Calculated properties

At the r²SCAN level, Ag₃Au₄ [Immm] shows a stiffness matrix element C44 of 38.9 GPa, a stiffness matrix element C55 of 15.3 GPa and a stiffness matrix element C66 of 37.8 GPa.
According to r2SCAN+rVV10, Ba₂PtP₂ [C2/m] has a stiffness matrix element C44 of 31.0 GPa, a stiffness matrix element C55 of 40.3 GPa, a stiffness matrix element C66 of 27.1 GPa, a stiffness matrix element C15 of -0.6 GPa, a stiffness matrix element C25 of 4.4 GPa and a stiffness matrix element C35 of -1.5 GPa.
At the r²SCAN level, Cu₂MoO₄ [Fd-3m] (remark: elastically unstable) shows a stiffness matrix element C11 of 105 GPa, a stiffness matrix element C12 of 135 GPa and a stiffness matrix element C44 of 26.4 GPa.
At the r²SCAN level, CaRhPdAl₅ [Imm2] shows a stiffness matrix element C44 of 36.0 GPa, a stiffness matrix element C55 of 47.3 GPa and a stiffness matrix element C66 of 53.9 GPa.